Compound	Space group	Method	Reflectivity (450 nm) [%]	Reflectivity (550 nm) [%]	Reflectivity (633 nm) [%]	Reflectivity (650 nm) [%]
Y₂Rh₂Sn	C2/c	r2SCAN	49	50	52	53
Pt₄BiP	C2/m	r2SCAN	52	54	56	56